First-principles data

r2SCAN predicts that the (110) surface of manganese cobalt iridium silicide (MnCoIrSi) [F-43m] has a workfunction of 4.72 eV.
r2SCAN+U predicts that LiNbO3-type PbNiO3 has a formation energy of -1.15 eV/atom.
r2SCAN+rVV10 predicts that MgIrAs2Se6 [P21] has a net magnetic moment μ of 0.00 Bohr magnetons per atom.
r2SCAN gives Hf3FeCo2N [P4mm] a formation energy of -0.64 eV/atom.
r2SCAN+DMFT at 600 K, paramagnetic gives Ti7SiN8 [Fm-3m] a DMFT quasiparticle mass enhancement m*/mb of 1.20, a DMFT Sommerfeld coefficient per mole of formula units of 20.0 mJ/(mol K²), a largest DMFT instantaneous on-site magnetic moment (z component) of 1.56 Bohr magnetons, a largest screened local moment along one axis from paramagnetic DMFT of 0.30 Bohr magnetons and a DMFT-calculated electronic gap of the paramagnet of 0.0 eV.
r2SCAN gives LiCa2CuSeS2 [R-3m] a net magnetic moment μ of 0.00 Bohr magnetons per atom.
r2SCAN gives the (110) surface of Mn2RhPt intermetallic [Pmmm] a surface energy per unit area of 1.93 J/m2.
r2SCAN+rVV10 gives sodium lithium magnesium sulfide (NaLiMgS2) [P3m1] a G of 25 GPa and a modulus of elasticity of 63 GPa.